Simulation summary

CuInAg (I4mm, #107) by rev-vdW-DF2 → ρ 9.254 g cm⁻³, mean nearest-neighbor separation 2.762 angstrom, lattice constant a 3.367 angstrom, lattice parameter c 9.063 angstrom, average nearest-neighbor distance at the 13-coordinate Ag site 2.980 angstrom
Co (Fm-3m) by PBE (remark: doubtful) → ρ 9.538 g cm⁻³, mean nearest-neighbor separation 2.439 angstrom, lattice constant a 3.449 angstrom, average nearest-neighbor distance at the 12-coordinate Co site 2.439 angstrom; vs experiment: density = 8.8 g/cm³ (fcc, 298 K), a = 3.548 Å (β, fcc, in vacuo)